1. La2Cu3Si (space group Pmm2): DFT (PBEsol) polycrystalline longitudinal sound velocity 4.052 km s⁻¹, transverse elastic wave velocity in the polycrystal 1.832 km s⁻¹, Debye temperature (elastic) 224.9 K
2. CsRb2AuC4N4 (space group Cc): DFT (PBEsol) (remark: doubtful: the cell isn't fully relaxed) orientationally averaged effective hole mass (harmonic average) 6.923 m_e, Voigt–Reuss–Hill shear modulus 4.81 GPa, Young's modulus E in the Hill approximation 13.04 GPa, highest phonon frequency at q = 0 for the cell used in the calculation 2093 cm⁻¹, excess enthalpy over a mechanical mixture of R3c Cs3AuC4N4 and R3c Rb3AuC4N4 1.273 meV/atom, Hill-averaged Poisson ratio 0.356